DFT results

Crystal & Symmetry & System & Functional & Remark & Total magnetic moment per atom [μB/atom] & experiment \\
\hline
RbMnSO4 & P21/c, No. 14 & - & r²SCAN & - & 0.00 & - \\
AuCrS2 & P-3m1, No. 164 & same cell size and shape as AuCrSe2 & r²SCAN & - & 0.75 & - \\
HfZr2VN4 & Pmm2, No. 25 & same cell size and shape as HfZr2TiN4 & LDA & - & 0.06 & - \\
ReFePtNi & Pmmm & - & PBE & not the ground state & 0.56 & - \\
alpha-MnS & Fm-3m, No. 225 & - & r²SCAN & not the ground state & 2.44 & - \\
B2 NiMn & Pm-3m & - & PBEsol & - & 2.14 & - \\
Fe2PtNi & Pmmm, No. 47 & - & SCAN & - & 1.74 & - \\
Nb2VCN2 & I4mm, No. 107 & - & LDA (VWN) & - & 0.00 & - \\
CdMnTe2 & R3m & -2.25% uniaxial strain along [11-20], other dimensions held & PBE & not the ground state & 1.25 & - \\
Gd2RuMnO6 & Fm-3m, No. 225 & - & LDA & - & 1.77 & - \\
Cs3Mn2O2F7 & C2/c, No. 15 & - & r²SCAN & - & 0.43 & - \\
MnNi3 & P-6m2 & - & r²SCAN & - & 1.49 & MnNi3 (Cu3Au type (L1_2), Pm-3m): saturation moment per atom = 1.02 μB \\
LaGdCuO4 & Cmcm, No. 63 & - & HSE06 & - & 1.00 & - \\
IrCo2NiGe2 & P-4m2, No. 115 & same cell size and shape as IrPd2NiGe2 & PBE & - & 0.50 & - \\
LiCdVO4 & P4322, No. 95 & - & PBE+U & - & 0.00 & - \\
FeNiCdPb & P4mm, No. 99 & - & WC & - & 0.65 & - \\
Pd2Ni3 & C2/m, No. 12 & FM & revPBE & - & 0.56 & - \\
FeAl & Pm-3m & +2% uniaxial strain along [001], other dimensions held & LDA & - & 0.34 & - \\
Ru3Co & R-3m, No. 166 & - & PBEsol & doubtful & 0.30 & - \\
H12CuSnN2O6 & P-1 & -3% biaxial strain in the (100) plane & PBEsol+D3(BJ) & - & 0.05 & - \\
Li2ErIn & Fm-3m & - & LDA & - & 0.63 & - \\
CoSO4F & C2/c, No. 15 & - & r²SCAN & - & 0.00 & - \\
NdPt5 & P6/mmm, No. 191 & - & r²SCAN & doubtful: the cell isn't fully relaxed & 0.55 & - \\
CoNiCu & P3m1, No. 156 & - & PBEsol & - & 0.74 & - \\
Ba2CuTeO6 & I4/mmm, No. 139 & - & r2SCAN+rVV10 & - & 0.10 & - \\
CrSn2 & Fddd, No. 70 & - & PBEsol & not the ground state & 0.50 & - \\
VFe6Co5 & Cmmm, No. 65 & - & revPBE & doubtful & 1.91 & - \\
TiBr3 & - & free-standing 2D crystal & PBEsol & - & 0.25 & - \\
CoCrS2Br2 & - & free-standing 2D crystal & r²SCAN & - & 0.50 & - \\
Pr3ZnC & Pm-3m, No. 221 & - & PBE & - & 1.42 & - \\
Fe4C & Pm-3m, No. 221 & same cell size and shape as V4C & PBE & - & 2.04 & - \\
Ti3Mn3Sn2 & P-6m2, No. 187 & [0001] axis strained uniaxially by +1% & PBEsol & doubtful & 0.69 & - \\